| Crystal | Case | Theory | Remark | Result |
|---|---|---|---|---|
| H diffusion along the coincidence interface of Ru(0001) with β-Si3N4(0001) | matched at 25:3 surface cells, rotated by 30°, Si3N4 strained by 2.6% and 2.6% | DFT (PBEsol) | the same calculation in r2SCAN missed its lab check; an idealized interface | segregation energy from its most stable site in bulk Ru (negative if bound) -0.63 eV |
| m-hafnium oxide | Zr_Hf-F_O, charge 0, spin 1/2, on the O site with 3 Hf at a mean 2.08 Å, about C1 symmetry, nucleus: Hf with 7 O at 2.05 to 2.28 Å, 3.57 Å from the atom with the most spin | hybrid DFT (HSE06) | - | net spin on the atom (in its Voronoi cell) 0.011 electrons; net d spin on the atom (in its PAW sphere) 0.010 electrons |
| α-cristobalite SiO2(101) with 4.9 single silanols per nm² | C atom (in CHO2Ru; bonded to H and 2 O) of the adsorbed product of the step O-Ru(C5H5)* + HCOOH → O-Ru(O2CH)* + CpH (earlier: RuCp2 binds at O-H and loses Cp as CpH), coverage 0.61 per nm² | HSE06 ΔSCF on r2SCAN+rVV10 geometries | not checked against measurements; the product may have lower forms; less sure, as electrons probably drifted into a level that the hole pulls down | core-level C 1s binding-energy shift (relative to C bonded to H and 2 O in gaseous HCOOH) -1.63 eV |
| elementary step Ru(CH2CHCHCH2)(CO)3* + * → Ru(CH2CHCHCH)(CO)3* + H* on Ru(0001) | - | harmonic transition-state theory on optB88-vdW//rev-vdW-DF2 | the same calculation in rev-vdW-DF2 missed its lab check on barriers; a ligand is bound by another atom than usual | log10 of the forward rate constant in s⁻¹ (200 °C) 10.7; log10 of the forward rate constant in s⁻¹ (300 °C) 11.1; log10 of the forward rate constant in s⁻¹ (400 °C) 11.4; log10 of the backward rate constant in s⁻¹ (300 °C, per site at unit coverages) 7.7 |
| gaseous LaCp2Br | name: bromobis(cyclopentadienyl)lanthanum | ωB97M-V without VV10//ωB97X-D3(BJ) | not checked against measurements | mean static electronic polarizability 25.2 Å³ |
| bromellite (beryllium oxide) | Li_Be-B_Be, charge 0 | DFT (r2SCAN) | such values missed their lab check, which had only other elements | initial-state Be 1s binding-energy shift from the perfect crystal (mean over 2 atoms 2.3 Å from the defect's centre) 0.14 eV; initial-state Be 1s binding-energy shift from the perfect crystal (one atom 2.4 Å from the defect's centre) -0.02 eV; initial-state Be 1s binding-energy shift from the perfect crystal (one atom 3.0 Å from the defect's centre) -0.32 eV; initial-state Be 1s binding-energy shift from the perfect crystal (mean over 2 atoms 3.6 Å from the defect's centre, the lower in value of 2 sorts there) -0.38 eV; initial-state Be 1s binding-energy shift from the perfect crystal (one atom 3.6 Å from the defect's centre, the higher in value of 2 sorts there) 0.34 eV; initial-state Be 1s binding-energy shift from the perfect crystal (one atom 4.0 Å from the defect's centre) -0.40 eV |
| amorphous In-Ga-Zn-O (In:Ga:Zn = 3:1:1) | O atom (of a hydroxyl; neighbours In at 2.17 Å (which has 5 O), In at 2.37 Å (6 O), In at 2.55 Å (6 O); H at 0.993 Å; 0.99 Å from the defect) at interstitial H (charge +1; as a hydroxyl; nearest metals In at 2.4 Å, Zn at 2.6 Å, In at 2.6 Å, In at 2.9 Å and Ga at 3.0 Å) | LAK ΔSCF on r2SCAN geometries | a learned potential made the glass; without the cell's charged background, about 0.2 eV higher per unit of positive charge | core-level O 1s binding-energy shift (relative to its element's mean in the defect-free film) 1.41 eV |
| Ge(111) with a monolayer of H (one on each outermost Ge atom) | etch step (*Ge)GeH2F → *GeF + GeH2(g) (GeH2 leaving), 1.25 nm² cell | r2SCAN+rVV10 | - | zero-point correction to the reaction energy (to the separated products) -0.15 eV |